According to PET-OMAD-S+D3(BJ) (machine-learned potential), Sc2GaAl3N6 [P3m1] has an E_form of -1.49 eV per atom.
At the HSE06@PBE level, Mo4S3Te5 [Cm] (uniaxial strain ∥ [100]: -0.75%) shows a calculated electronic band gap of 0.66 eV.
At the PBE level, LiF2H [R-3m] (+2% biaxial strain parallel to (0001), zero out-of-plane strain) shows a low-frequency dielectric constant of 10.7.
At the PBEsol level, PtIn2 [Fm-3m] (biaxially strained by -1% in the (001) plane) shows a mass density of 10.98 g cm⁻³, a ⟨d_NN⟩ of 2.753 Å, a d_min(Pt–first shell) of 2.753 Å, a longest center-to-vertex distance in the Pt coordination polyhedron of 2.753 Å and a relative change in the (001) interplanar spacing of 1.268 %. When unstrained PtIn2 (damiaoite, Fm-3m) is measured, the density is 10.94 g/cm³ (given as specific gravity).